Crystal  Space group  System  Functional  Remark  Result
cubic BAs  F-43m  As on B's site next to interstitial H, charge -1, atom: As with 1 H at 1.58 Å and 4 As at 2.39 to 2.59 Å, part of the defect  PBEsol ΔSCF on r2SCAN geometries  such values missed their lab check; one k-point can split like atoms by about 0.3 eV; less sure, as charge may have moved towards the hole  ΔBE(As 3d) vs. defect-free bulk -1.06 eV
zinc-blende AlAs  F-43m  O on As's site next to interstitial H, charge +2, atom: As with 4 Al at 2.40 to 2.53 Å, 2.9 Å from the defect  PBEsol ΔSCF on r2SCAN geometries  such values missed their lab check; one k-point can split like atoms by about 0.3 eV  ΔBE(As 3d) vs. defect-free bulk 0.80 eV
Al2O3 on As-terminated In0.5Ga0.5As(001)  -  As atom (bonded to 1 Ga at 2.42 Å, 2 Al at 2.45 to 2.63 Å and 1 In at 2.63 Å; 3.7 Å from the defect's centre; 1.0 Å into the In0.5Ga0.5As from the interface) at a regular As-As bond with added F (charge -1; 0.2 Å into the In0.5Ga0.5As from the interface) in a stack  PBEsol ΔSCF on HSE06 geometries  atoms' shifts narrowly missed their lab check; one small model of the interface; the alloy is an ordered stand-in; the passivant doesn't stay bonded at the defect  XPS binding-energy shift of As 3d from the same atom's defect-free value -0.67 eV; initial-state As 3d binding energy shift relative to the same atom in the defect-free structure -0.73 eV; As 3d chemical shift due to final-state effects, relative to the same atom in the defect-free system 0.06 eV